First-principles data

AlIrO3 in P6_3/mmc
functional: PET-MAD, harmonic, on a structure that the potential relaxed and DFT didn't
lowest zone-center optical phonon frequency (MLIP, imaginary shown as negative): 75 1/cm
highest Γ-point phonon frequency without LO-TO splitting (machine-learning potential): 668 1/cm
minimum phonon frequency over cell-doubling q-points with a machine-learned interatomic potential (negative values denote imaginary frequencies): 51 1/cm
frequency of the most unstable phonon mode with a machine-learned interatomic potential (negative, or 0 if all modes are stable): 0 1/cm
maximum phonon frequency (machine-learning potential): 753 1/cm
average vibrational frequency calculated with a machine-learned force field: 443 1/cm

BiNi2TiO6 in R3
functional: PET-OMat, harmonic, on a structure that the potential relaxed and DFT didn't
lowest zone-center optical phonon frequency (MLIP, imaginary shown as negative): 78 1/cm
highest Γ-point phonon frequency without LO-TO splitting (machine-learning potential): 708 1/cm
minimum phonon frequency over cell-doubling q-points with a machine-learned interatomic potential (negative values denote imaginary frequencies): 45 1/cm
frequency of the most unstable phonon mode with a machine-learned interatomic potential (negative, or 0 if all modes are stable): 0 1/cm
maximum phonon frequency (machine-learning potential): 715 1/cm
average vibrational frequency calculated with a machine-learned force field: 327 1/cm

Lu2ZnO4 in Pnma
functional: PET-MAD, harmonic, on a structure that the potential relaxed and DFT didn't
lowest zone-center optical phonon frequency (MLIP, imaginary shown as negative): 48 1/cm
highest Γ-point phonon frequency without LO-TO splitting (machine-learning potential): 659 1/cm
minimum phonon frequency over cell-doubling q-points with a machine-learned interatomic potential (negative values denote imaginary frequencies): 40 1/cm
frequency of the most unstable phonon mode with a machine-learned interatomic potential (negative, or 0 if all modes are stable): 0 1/cm
maximum phonon frequency (machine-learning potential): 685 1/cm
average vibrational frequency calculated with a machine-learned force field: 301 1/cm

YMoSbO7 in P2/c
functional: PET-MAD, harmonic, on a structure that the potential relaxed and DFT didn't
lowest zone-center optical phonon frequency (MLIP, imaginary shown as negative): 20 1/cm
highest Γ-point phonon frequency without LO-TO splitting (machine-learning potential): 925 1/cm
minimum phonon frequency over cell-doubling q-points with a machine-learned interatomic potential (negative values denote imaginary frequencies): 32 1/cm
frequency of the most unstable phonon mode with a machine-learned interatomic potential (negative, or 0 if all modes are stable): 0 1/cm
maximum phonon frequency (machine-learning potential): 947 1/cm
average vibrational frequency calculated with a machine-learned force field: 378 1/cm

BiCoGaO6 in P321
functional: PET-OMat, harmonic, on a structure that the potential relaxed and DFT didn't
lowest zone-center optical phonon frequency (MLIP, imaginary shown as negative): 95 1/cm
highest Γ-point phonon frequency without LO-TO splitting (machine-learning potential): 656 1/cm
minimum phonon frequency over cell-doubling q-points with a machine-learned interatomic potential (negative values denote imaginary frequencies): 65 1/cm
frequency of the most unstable phonon mode with a machine-learned interatomic potential (negative, or 0 if all modes are stable): 0 1/cm
maximum phonon frequency (machine-learning potential): 658 1/cm
average vibrational frequency calculated with a machine-learned force field: 352 1/cm

ScGa5As in Pmmm
functional: PET-MAD, harmonic, on a structure that the potential relaxed and DFT didn't
lowest zone-center optical phonon frequency (MLIP, imaginary shown as negative): -13 1/cm
highest Γ-point phonon frequency without LO-TO splitting (machine-learning potential): 271 1/cm
minimum phonon frequency over cell-doubling q-points with a machine-learned interatomic potential (negative values denote imaginary frequencies): -13 1/cm
frequency of the most unstable phonon mode with a machine-learned interatomic potential (negative, or 0 if all modes are stable): -13 1/cm
maximum phonon frequency (machine-learning potential): 271 1/cm

RhSiSe3Cl in C2/m
functional: PET-MAD, harmonic, on a structure that the potential relaxed and DFT didn't
lowest zone-center optical phonon frequency (MLIP, imaginary shown as negative): 23 1/cm
highest Γ-point phonon frequency without LO-TO splitting (machine-learning potential): 597 1/cm
minimum phonon frequency over cell-doubling q-points with a machine-learned interatomic potential (negative values denote imaginary frequencies): 6 1/cm
frequency of the most unstable phonon mode with a machine-learned interatomic potential (negative, or 0 if all modes are stable): 0 1/cm
maximum phonon frequency (machine-learning potential): 597 1/cm
average vibrational frequency calculated with a machine-learned force field: 198 1/cm

Au2AgGa in Pmc21
functional: PET-MAD, harmonic, on a structure that the potential relaxed and DFT didn't
lowest zone-center optical phonon frequency (MLIP, imaginary shown as negative): 8 1/cm
highest Γ-point phonon frequency without LO-TO splitting (machine-learning potential): 194 1/cm
minimum phonon frequency over cell-doubling q-points with a machine-learned interatomic potential (negative values denote imaginary frequencies): 4 1/cm
frequency of the most unstable phonon mode with a machine-learned interatomic potential (negative, or 0 if all modes are stable): 0 1/cm
maximum phonon frequency (machine-learning potential): 195 1/cm
average vibrational frequency calculated with a machine-learned force field: 102 1/cm

RuIrTaSe6 in Pmn2_1
functional: PET-MAD, harmonic, on a structure that the potential relaxed and DFT didn't
lowest zone-center optical phonon frequency (MLIP, imaginary shown as negative): 9 1/cm
highest Γ-point phonon frequency without LO-TO splitting (machine-learning potential): 315 1/cm
minimum phonon frequency over cell-doubling q-points with a machine-learned interatomic potential (negative values denote imaginary frequencies): 6 1/cm
frequency of the most unstable phonon mode with a machine-learned interatomic potential (negative, or 0 if all modes are stable): 0 1/cm
maximum phonon frequency (machine-learning potential): 315 1/cm
average vibrational frequency calculated with a machine-learned force field: 160 1/cm

W5AuBi in P3m1
functional: PET-MAD, harmonic, on a structure that the potential relaxed and DFT didn't
lowest zone-center optical phonon frequency (MLIP, imaginary shown as negative): 5 1/cm
highest Γ-point phonon frequency without LO-TO splitting (machine-learning potential): 179 1/cm
minimum phonon frequency over cell-doubling q-points with a machine-learned interatomic potential (negative values denote imaginary frequencies): 1 1/cm
frequency of the most unstable phonon mode with a machine-learned interatomic potential (negative, or 0 if all modes are stable): 0 1/cm
maximum phonon frequency (machine-learning potential): 203 1/cm
average vibrational frequency calculated with a machine-learned force field: 127 1/cm

GaS2 in Ima2
functional: PET-MAD, harmonic, on a structure that the potential relaxed and DFT didn't
lowest zone-center optical phonon frequency (MLIP, imaginary shown as negative): 14 1/cm
highest Γ-point phonon frequency without LO-TO splitting (machine-learning potential): 479 1/cm
minimum phonon frequency over cell-doubling q-points with a machine-learned interatomic potential (negative values denote imaginary frequencies): -11 1/cm
maximum phonon frequency (machine-learning potential): 479 1/cm

BaPt5In2 in Pnnm
functional: PET-MAD, harmonic, on a structure that the potential relaxed and DFT didn't
lowest zone-center optical phonon frequency (MLIP, imaginary shown as negative): 32 1/cm
highest Γ-point phonon frequency without LO-TO splitting (machine-learning potential): 179 1/cm
minimum phonon frequency over cell-doubling q-points with a machine-learned interatomic potential (negative values denote imaginary frequencies): 21 1/cm
frequency of the most unstable phonon mode with a machine-learned interatomic potential (negative, or 0 if all modes are stable): 0 1/cm
maximum phonon frequency (machine-learning potential): 187 1/cm
average vibrational frequency calculated with a machine-learned force field: 102 1/cm

Bi2Cu2Se5 in R-3m
functional: PET-MAD, harmonic, on a structure that the potential relaxed and DFT didn't
lowest zone-center optical phonon frequency (MLIP, imaginary shown as negative): 7 1/cm
highest Γ-point phonon frequency without LO-TO splitting (machine-learning potential): 242 1/cm
minimum phonon frequency over cell-doubling q-points with a machine-learned interatomic potential (negative values denote imaginary frequencies): 4 1/cm
frequency of the most unstable phonon mode with a machine-learned interatomic potential (negative, or 0 if all modes are stable): 0 1/cm
maximum phonon frequency (machine-learning potential): 242 1/cm
average vibrational frequency calculated with a machine-learned force field: 118 1/cm

MgNpRuO6 in P-1
functional: PET-OMat, harmonic, on a structure that the potential relaxed and DFT didn't
lowest zone-center optical phonon frequency (MLIP, imaginary shown as negative): 55 1/cm
highest Γ-point phonon frequency without LO-TO splitting (machine-learning potential): 723 1/cm
minimum phonon frequency over cell-doubling q-points with a machine-learned interatomic potential (negative values denote imaginary frequencies): 27 1/cm
frequency of the most unstable phonon mode with a machine-learned interatomic potential (negative, or 0 if all modes are stable): 0 1/cm
maximum phonon frequency (machine-learning potential): 752 1/cm
average vibrational frequency calculated with a machine-learned force field: 346 1/cm

Ca2Y2O5 in R-3m
functional: PET-MAD, harmonic, on a structure that the potential relaxed and DFT didn't
lowest zone-center optical phonon frequency (MLIP, imaginary shown as negative): 102 1/cm
highest Γ-point phonon frequency without LO-TO splitting (machine-learning potential): 535 1/cm
minimum phonon frequency over cell-doubling q-points with a machine-learned interatomic potential (negative values denote imaginary frequencies): 49 1/cm
frequency of the most unstable phonon mode with a machine-learned interatomic potential (negative, or 0 if all modes are stable): 0 1/cm
maximum phonon frequency (machine-learning potential): 620 1/cm
average vibrational frequency calculated with a machine-learned force field: 295 1/cm

Ca2Pd2O5 in Pm
functional: PET-MAD, harmonic, on a structure that the potential relaxed and DFT didn't
lowest zone-center optical phonon frequency (MLIP, imaginary shown as negative): 20 1/cm
highest Γ-point phonon frequency without LO-TO splitting (machine-learning potential): 636 1/cm
minimum phonon frequency over cell-doubling q-points with a machine-learned interatomic potential (negative values denote imaginary frequencies): 9 1/cm
frequency of the most unstable phonon mode with a machine-learned interatomic potential (negative, or 0 if all modes are stable): 0 1/cm
maximum phonon frequency (machine-learning potential): 638 1/cm
average vibrational frequency calculated with a machine-learned force field: 342 1/cm